Within DFT (r2SCAN), Zr3Ga5 in Cmcm is found to have a CIELAB lightness L* of 75, a redness (a*) of 1, a CIE b* of -2 and a chroma (C*ab) of 2.
Within DFT (r2SCAN), Ba2AgGa3Al4 in P-4m2 is found to have a CIELAB lightness L* of 81, a redness (a*) of 0.00, a CIE b* of -1 and a chroma (C*ab) of 1.